DFT results

| formula | system | functional | remark | result |
|---|---|---|---|---|
| acetylacetone (enol) adsorbed on a free monolayer of WS2 | molecular adsorption, coverage 0.72 nm⁻² | r2SCAN+rVV10 | - | smallest interatomic distance between non-bonded adsorbate H and surface S atoms 2.90 Å |
| Ti(NMe2)4 adsorbed on a free monolayer of MoS2, with one top S in 16 missing | molecular adsorption, coverage 0.72 nm⁻² | r2SCAN+rVV10 | the gap nearly closes, so it's sensitive to the cell and method | smallest interatomic distance between non-bonded adsorbate H and surface S atoms 2.79 Å; largest-magnitude change in Ti-N bond length on adsorption (signed) 0.016 Å |